DFT results

## La₂AgCd₃ (space group P6̄m2), at 1.5 GPa
DFT (PBEsol) results
DOS within ~0.2 eV of EF: 0.693 states/eV per atom

## YMoO₃ (space group Pnma), +2.4% [001] uniaxial strain
hybrid DFT (HSE06) results
remark: not the ground state
magnetic moment per atom: 0.60 μB per atom

## Zn₄SeS₂Te (space group Cm)
N12 results
calculated band gap: 0.96 eV

## BaIn₂ (space group P6/mmm)
optB88-vdW results
DOS within ~0.2 eV of EF: 0.859 states/eV per atom
Fermi velocity averaged over the Fermi surface: 3.218 10⁵ m/s

## K₂TlAsF₆ (space group R3)
DFT (r2SCAN) results
remark: without LO-TO splitting
highest phonon wavenumber at q = 0 (without LO–TO splitting): 561 cm⁻¹

## AlB2 (space group P6/mmm)
SCAN results
DOS within ~0.2 eV of EF: 0.123 states/eV per atom

## LaPd2Sn (space group R-3m)
hybrid DFT (HSE06) results
min. optical phonon freq. at Γ (imag. as negative): 47.27 cm⁻¹

## SrNiZnAl₂ (space group I4mm)
HSEsol results
min. optical phonon freq. at Γ (imag. as negative): 116.0 cm⁻¹

## FrLuSe₂ (space group R3̄m)
DFT (PBEsol) results
ε(0): 13.9

## Pb₆CdSe₇ (space group I4/mmm), +1% (110) biaxial strain
DFT (PBEsol) results
energy difference ΔE with respect to the unstrained lattice: 2.348 meV/atom
average in-plane stress (tensile positive): 1.324 GPa

## Ba₄H₄IBr₃ (space group I4mm)
PET-MAD-S 1.6 (machine-learned potential) results
incompressibility: 29 GPa

## ZrSnSe₂Te₂ (space group C2/m)
PET-MAD-S 1.6 (machine-learned potential) results
min. optical phonon freq. at Γ (imag. as negative): 38.34 cm⁻¹

## AgCu (space group I4₁/amd)
BLYP results
formation energy per atom: 0.13 eV atom⁻¹

## NaAg2ScCl6 (space group R-3)
DFT (r2SCAN) results
remark: without LO-TO splitting
highest phonon wavenumber at q = 0 (without LO–TO splitting): 284 cm⁻¹

## ScIn₂AlN₄ (space group Amm2), at 12 GPa
hybrid DFT (HSE06) results
calculated Eg^dir: 2.675 eV

## NaBaAs (space group P4/nmm)
DFT (PBEsol) results
average electron effective mass: 0.27 m_e